DFT results

- tetragonal Au4O5S in P-4: r²SCAN calculated band gap 2.2 eV
- cubic In6CdCa in Fm-3m: PBEsol density ρ 7.06 g/cm3, Fermi-level density of states 0.47 per eV per atom